{"formula": "layered hexagonal GaN co-doped with 16.7 cat% Zn and 16.7 cat% Ti, held flat", "case": "clamped to the wurtzite phase's (0001) plane at +2% biaxial strain, one quasi-random Ga32Zn8Ti8N48 cell", "xc": "r²SCAN", "remark": "not checked against measurements", "energy relative to the wurtzite film [meV per formula unit]": 316.1}
{"formula": "HfZrO4", "sg": "Cmmm", "case": "Sr_Hf center", "xc": "DD-RSH-CAM", "transition level above valence band (+1/-1) [eV]": 1.36, "transition level below conduction band (+1/-1) [eV]": 5.16, "transition level above valence band (-1/-2) [eV]": 1.63, "transition level below conduction band (-1/-2) [eV]": 4.89}
{"formula": "β-Si3N4", "case": "nearest-neighbor B_Si–C_N pair, on the N site with 3 Si neighbours at a mean 1.73 Å, net spin 1 μB at charge +1 and 0 μB at charge 0", "xc": "r²SCAN", "remark": "such values missed their lab check", "effective phonon energy (charge +1, along the +1/0 configuration coordinate) [meV]": 51, "relaxation energy (charge 0, from the geometry of charge +1) [eV]": 1.58, "Huang Rhys factor (charge 0, from the geometry of charge +1)": 21, "effective phonon energy (charge 0, along the +1/0 configuration coordinate) [meV]": 71, "emission width at 0 K (electron capture at charge +1) [eV]": 0.49}
{"formula": "o-HfO2", "sg": "Pca21", "case": "nearest-neighbor Mg_Hf–Mg_Hf pair, charge -1, spin 1/2, about C1 symmetry, nucleus: O with 1 O at 1.33 Å, 2 Mg at 2.25 to 2.30 Å and 1 Hf at 2.50 Å, 1.33 Å from the atom with the most spin", "xc": "HSE06", "remark": "this charge is never the stable one; the electron may be partly the host's own; the sign means little, as η is near 1", "quadrupole coupling eQVzz/h of ¹⁷O [MHz]": 16.1, "field-gradient asymmetry η": 0.90}
{"formula": "tetragonal Sn", "sg": "I41/amd", "case": "white-tin-type structure, in tension along [001], other stresses relaxed", "xc": "r²SCAN", "remark": "past the first instability in r2SCAN", "true tensile stress (at 20% tensile strain) [GPa]": 3.62}
{"formula": "ferroelectric LiNbO3", "sg": "R3c", "case": "Re on Nb's site", "xc": "HSE06", "distance from the Re atom to its nearest neighbour, O (charge -1) [Å]": 1.98, "displacement of the Re atom from the lattice site (charge -1) [Å]": 0.14, "distance from the Re atom to its nearest neighbour, O (charge -4) [Å]": 1.97, "displacement of the Re atom from the lattice site (charge -4) [Å]": 0.17}
{"formula": "Cd/1T-HfSe2 monolayer with one upper-face Se monovacancy (one Cd atom, no substrate)", "case": "where it lands from above, in a periodic sheet of 47 atoms", "xc": "HSE06+rVV10 on r²SCAN+rVV10 geometries", "highest filled level relative to the vacuum (on the atom's side) [eV]": -4.81, "lowest empty level relative to the vacuum (on the atom's side) [eV]": -4.54}
{"formula": "the reaction Si3H8* → SiH3SiHSiH3* + H* on Si-terminated NiSi2(111) precovered with 7.8 CO per nm²", "case": "1.15 nm² cell", "xc": "rev-vdW-DF2", "remark": "this method missed its lab check on clean surfaces' barriers; the surface itself rearranges; the layer rearranges into a lower form than its reference; an adsorbed state may be short-lived; the layer has a lower arrangement that the search missed; counts from the reactant's rearranged layer; the top may be too high, as its layer is in a higher form than the reactant's; the layer is metastable", "activation barrier from the adsorbed reactant [eV]": 0.59}
{"formula": "rutile SnO2", "sg": "P42/mnm", "case": "Ni_Sn center, charge -2, spin 1, about D2h symmetry, nucleus: Ni with 6 O at 2.08 to 2.09 Å, part of the defect and with the most spin", "xc": "DD-PBE0 on HSE06 geometries", "remark": "transition-metal guests' couplings missed their lab check; much of the isotropic part may be the PAW potential's error; the orbital term is left out, and may be large", "isotropic ⁶¹Ni hyperfine coupling a [MHz]": 73.2}
{"formula": "amorphous indium-zinc oxide (1:3 In:Zn)", "case": "O atom (bonded to 1 In and 2 Zn; to 1 In and 3 Zn without the defect; 2.97 Å from the defect) at interstitial H (charge -1; as H on metal; nearest metals Zn at 1.6 Å, Zn at 1.7 Å, Zn at 2.0 Å, Zn at 2.6 Å and Zn at 3.4 Å)", "xc": "HSE06 on r²SCAN geometries", "remark": "such values missed their lab check; a learned potential made the glass; usually not the lowest form at this charge; the sign means little, as η is near 1", "quadrupole coupling C_Q of ¹⁷O [MHz]": -2.57}
{"formula": "Al2SiO5/GaN(0001) interface with a nearby oxygen vacancy", "case": "3.0 Å into the amorphous Al2SiO5 from interface 1, the Ga face, (0001), of GaN against Al2SiO5, total charge 0, reaction: the O vacancy + H2 → 2 H on its cations", "xc": "RPBE", "remark": "one path at one site in one model; may include a change elsewhere in the stack; not checked against measurements", "energy of the initial state relative to the neutral site alone and H2 in the gas [eV]": 0.92, "energy of the transition state relative to the neutral site alone and H2 in the gas [eV]": 1.84, "energy of the final state relative to the neutral site alone and H2 in the gas [eV]": 0.54}
{"formula": "gas-phase formation of Sn(CH3)2 and Al(CH3)2Cl from Sn(CH3)Cl and Al(CH3)3 via ligand exchange", "xc": "ωB97X-D3(BJ)", "reaction entropy at 298 K and 1 bar [J/(mol K)]": 1.9, "zero-point contribution to the reaction enthalpy [kJ/mol]": 1.5}
{"formula": "C substituting for O, with H added, near the a-Al2O3/a-InGa3Zn2O8 interface", "case": "5.9 Å into the amorphous InGa3Zn2O8 from interface 1", "xc": "HISS", "remark": "one site in one model; a metastable level in HSE06; the passivant doesn't stay bonded at the defect; includes a wider rearrangement of the stack; the same calculation in HSE06 missed its lab check", "transition level above valence band of amorphous InGa3Zn2O8 (+4/+3) [eV]": 1.69}
{"formula": "hydrogenated amorphous silicon carbonitride (SiCN:H) with 21% H (modelled as Si46N32C26H28)", "case": "one Xe atom, at one cell's bottleneck, in a ring of 11 Si, 4 C and 7 N atoms, centred 1.66 Å from the nearest atom of the undisturbed glass, closest contact Xe to H 2.37 Å", "xc": "r²SCAN+rVV10", "remark": "not checked against measurements; the glass is a bond-switching model; counted from a lower form of the glass", "barrier to permeation (highest point of the easiest path through the glass, relative to the free gas) [eV]": 3.91, "barrier to diffusion (highest point of the easiest path through the glass, relative to the lowest site) [eV]": 4.28, "zero-point correction to the barrier to permeation [eV]": 0.02}
{"formula": "H interstitial in amorphous In-Si-O (In:Si = 5:1)", "case": "mean over samples, Fermi level at the conduction band minimum, against ½H2", "xc": "HSE06", "remark": "a learned potential made the glass; not checked against measurements", "formation energy at the most stable site (charge +1) [eV]": -1.34, "formation energy at the most stable site (charge -1, counting only the hydride at -1) [eV]": 0.68}
{"formula": "monoclinic ZrO2", "sg": "P21/c", "case": "nearest-neighbor Cl_O–V_O pair, charge 0, spin 1/2, on the O site with 3 Zr at a mean 2.09 Å and the O site with 3 Zr at a mean 2.09 Å, about C1 symmetry, nucleus: Zr with 5 O at 2.11 to 2.34 Å and 1 Cl at 2.42 Å, with the most spin", "xc": "r²SCAN on HSE06 geometries", "remark": "hardly checked against measurements for such a metal; much of the isotropic part may be the PAW potential's error; the isotropic part is numerically unsure by about 3 MHz; the orbital term is left out, and may be large; the isotropic part lacks core polarization; in a test radical the isotropic part was over 25% off the all-electron value", "isotropic ⁹¹Zr hyperfine coupling a [MHz]": 22.8}
{"formula": "tetragonal IrO2", "sg": "P42/mnm", "case": "V_Ir–N complex, N next to 1 O, host O displaced off the lattice sites, including the vacancy's formation, N taken from N2 gas, removed Ir referred to the pure element", "xc": "r²SCAN+rVV10 on rescaled r²SCAN geometries", "remark": "not checked against measurements", "solution energy (without zero-point energy) [eV]": 5.13, "solution energy (with zero-point energy from r2SCAN) [eV]": 5.21}
{"formula": "a (111) superlattice of perovskite BaTiO3 and BaSnO3", "case": "3 and 1 cation planes in turn, stress-free, space group R-3m, pseudocubic axes a ≤ b ≤ c", "xc": "LDA", "remark": "the same calculation in PBEsol on the r2SCAN+rVV10 structure missed its lab check", "optical permittivity along a": 5.92, "optical permittivity along b": 5.92, "optical permittivity along c": 5.92}
{"formula": "TaN", "sg": "Fm-3m", "case": "free-standing 1.1 nm thick (100) film, 5 atomic layers", "xc": "r²SCAN", "relaxed interlayer spacing (layers 1 and 2 from the top) [Å]": 2.225, "relaxed interlayer spacing (layers 2 and 3 from the top) [Å]": 2.221, "relaxed interlayer spacing (layers 3 and 4 from the top) [Å]": 2.190}
{"formula": "amorphous indium-gallium oxide (1:1 In:Ga)", "case": "O atom (bonded to 3 In; 3.19 Å from the defect) at an O vacancy holding one H (charge +1; as H on metal; the missing O was bonded to 3 In and 1 Ga; nearest metals In at 2.0 Å, In at 2.1 Å, Ga at 2.4 Å, In at 2.6 Å and In at 3.8 Å)", "xc": "LAK on r²SCAN geometries", "remark": "such values missed their lab check; a learned potential made the glass", "quadrupole coupling C_Q of ¹⁷O [MHz]": 4.42}
{"formula": "AlN(0001), with three F for every four top Al atoms", "case": "Cl atom (bonded to Ti; one of 2 alike) of intact adsorbed TiCl4, coverage 1.00 per nm²", "xc": "PBEsol ΔSCF on r²SCAN+rVV10 geometries", "remark": "its lab check passed, but had no case like this; the slab has an unscreened polarization field; the slab's own field lowers the top's lines by roughly 0.55 eV against the substrate's; a bond of the surface opens", "core-level Cl 2p3/2 binding energy (from the vacuum level of the adsorbate-free surface, calibrated to one measured line) [eV]": 205.06}
{"formula": "theta-Al2O3", "case": "V_O-mediated Cl_O diffusion, path: the lowest for long-range travel along one line, charge +1", "xc": "r²SCAN", "remark": "a rival form or path lies close; a doubtful electronic state; not checked against measurements", "lowest principal value of the saddle's elastic dipole less the ground state's orientation average (positive if it expands the crystal) [eV]": -9.3, "middle principal value of the saddle's elastic dipole less the ground state's orientation average (positive if it expands the crystal) [eV]": 7.9, "highest principal value of the saddle's elastic dipole less the ground state's orientation average (positive if it expands the crystal) [eV]": 13.3}
{"formula": "a-InGaZnO4 (cooling rate 3 K/ps)", "case": "In atom (neighbours O at 2.10, 2.13, 2.18, 2.23 and 2.39 Å; nearest metal In at 3.17 Å; 2.09 Å from the defect) at an O vacancy holding one H (charge 0; as H on metal; the missing O was bonded to 2 In and 1 Zn; nearest metals In at 1.9 Å, In at 2.1 Å, Zn at 2.1 Å, Ga at 3.3 Å and Zn at 3.4 Å)", "xc": "HSE06 on r²SCAN geometries", "remark": "not checked against measurements; a learned potential made the glass; it may ionize in a larger cell; this method's Ga and In couplings were 30 to 70% too small in two measured radicals; the isotropic part lacks core polarization; this form is never the stable one in HSE06", "isotropic ¹¹⁵In hyperfine coupling [MHz]": 1659, "principal ¹¹⁵In hyperfine value (smallest in size) [MHz]": 1626, "principal ¹¹⁵In hyperfine value (middle in size) [MHz]": 1628, "principal ¹¹⁵In hyperfine value (largest in size) [MHz]": 1723}
{"formula": "2H-WSe2", "sg": "P63/mmc", "case": "Cl on Se's site next to O on Se's site, 2H polytype, at the measured lattice, charge +1, C3v symmetry", "xc": "RPBE", "mean distance from O to 3 W neighbours (for the defect's O) [Å]": 2.077, "mean distance from Cl to 3 W neighbours (for the defect's Cl) [Å]": 2.499}